First-principles data

## a-InGaZnO₄ at a low density of 5.53 g/cm³, O atom (bonded to 1 In, 1 Ga and 1 Zn; 2.78 Å from the defect) at an O vacancy (charge 0; the missing O was bonded to 1 In, 2 Ga and 1 Zn; nearest metals Ga at 1.7 Å, Zn at 1.8 Å, In at 2.4 Å, Ga at 2.5 Å and Ga at 3.4 Å)
HSE06 on r2SCAN geometries results
remark: such values missed their lab check; a learned potential made the glass
C_Q (e²qQ/h) of ¹⁷O: 4.89 MHz